First-principles data

rev-vdW-DF2 gives (CH3)2NNH2(ads) → CH3N(CH2)NH2(ads) + H(ads) on Rh(111) with 1.3 nm⁻² of preadsorbed hexafluoroacetylacetonate (1.57 nm² cell, hfac: hexafluoroacetylacetonate) a length of the breaking C-H bond in the transition state of 1.42 Å, an absolute value of the transition-state imaginary frequency, frozen slab of 830 cm-1, a Bader charge on the adsorbate in the transition state (net) of 0.34 e and a zero-point energy contribution to the forward activation barrier of -0.15 eV.